Q: What does rev-vdW-DF2 give for an overlayer of NH2 on Al-terminated Ni2Al3(10-11) (1.21 nm² surface supercell)?
A: The Φ at 0.8 adsorbates per nm² is 3.59 eV, the mean Bader partial charge summed over each adsorbate, at 0.8 adsorbates per square nanometer is -0.87 e, the Φ at 4.1 adsorbates per nm² is 2.82 eV, the mean Bader partial charge summed over each adsorbate, at 4.1 adsorbates per square nanometer is -0.89 e, the Φ at 5.8 adsorbates per nm² is 2.67 eV and the mean Bader partial charge summed over each adsorbate, at 5.8 adsorbates per square nanometer is -0.89 e.

Task: estimate the RPBE on rescaled r2SCAN geometries result for the fluorine-oxygen complex with each atom occupying its own nickel vacancy in an off-centre position in cubic nickel monoaluminide (Pm-3m, cubic) (CsCl prototype, supercell of 108 sites, d = 2.35 Å, d_site = 2.86 Å, no host neighbours in common, F next to 2 Al, O next to 4 Al and 1 Ni) (remark: not checked against measurements; may include binding to the vacancies beside the guests; the interaction reaches far, so further shells and periodic images may matter).
Answer: E_bind (> 0 attractive, < 0 repulsive) 0.835 eV

Q: What does DD-RSH-CAM give for Hf-site vanadium in tetragonal hafnium silicate (I4_1/amd, tetragonal) (remark: less sure for a partly filled d or f shell; a charge may not be stable; the carriers may be the host's own; this method missed its lab check)?
A: The trap level Et − Ev (3−/2−) is 8.71 eV and the trap depth Ec − Et (3−/2−) is 0.18 eV.

Task: estimate the r2SCAN molecular dynamics result for one impact of a neutral 50 eV Ar atom on single-layer WSe2 nanosheet (launched straight down at a 0 K slab, toward a spot 0.1 Å from the middle of the widest space between top atoms, on a line 1.81 Å from one top Se and 1.94 Å from a second, depths counted down from the highest host atom, negative values lying above it) (remark: one trajectory, not a mean).
Answer: instantaneous separation r between the projectile and its nearest neighbour at 23 fs 1.91 Å, instantaneous separation r between the projectile and its nearest neighbour at 28.7 fs 2.07 Å, instantaneous separation r between the projectile and its nearest neighbour at 40.7 fs 1.91 Å, instantaneous separation r between the projectile and its nearest neighbour at 61.7 fs 2.11 Å, instantaneous separation r between the projectile and its nearest neighbour at 80.5 fs 3.30 Å and instantaneous separation r between the projectile and its nearest neighbour at 92.2 fs 4.34 Å

Q: What does r2SCAN+rVV10 give for the removal of one surface atom as Ni(g) on (010) face of orthorhombic NiSi (Pnma, b shortest), initially bare, with oxygen adsorbed at an areal density of 28.3 atoms nm⁻² (surface unit cell of 1.13 nm²) (remark: not checked against measurements; a rebuilt layer, which a real surface needn't reach; an upper bound; r2SCAN+rVV10's magnetism here may be an artefact; the starting surface has a lower form)?
A: The ΔE_rem (minimum over sites found, any ligands supplied by the surface) is 4.94 eV.

Task: estimate the harmonic transition-state theory on RPBE//rev-vdW-DF2 result for the reaction Ir(cod)(Cp)* → Ir(cod)* + (Cp)* on Ir(211) (cod: 1,5-cyclooctadiene) (remark: the path may rise further; only an estimate, as no saddle converged).
Answer: lg(k_rev/s⁻¹) at 300 °C, site-normalised, unit coverages -16.0 and log10 of the reaction probability per incident gas molecule at 300 °C -6.0

Task: estimate the r2SCAN molecular dynamics result for the recoil ejection of MoH from the surface of clean Mo(110) + 7.2 H/nm² (8.089 eV outward recoil normal to the surface applied to all of MoH including shared ligands, one trajectory, 10 Mo-Mo, 1 Mo-H, 2 H-Mo bonds to the surface, Mo 1.11 Å below the highest atom, A = 0.84 nm², T = 0 K, fragment tracked as kicked atoms plus retained ligands, lost pieces excluded).
Answer: restoring force on the departing fragment at 145.93 fs 0.31 eV/Å and restoring force on the departing fragment at 196.18 fs 0.17 eV/Å

Task: estimate the HSE06 on r2SCAN geometries result for InAlP2:Zn (P-4m2, 12.5% of In sites, [Zn] = 1.4×10²¹ cm⁻³) (atomically ordered alloy, neutral dopants on a regular lattice, r2SCAN cell of the dopant-free crystal, SOC off) (remark: this method missed its lab check).
Answer: free-hole optical mass m_opt 0.657 m₀ and unscreened free-carrier plasma energy 1.69 eV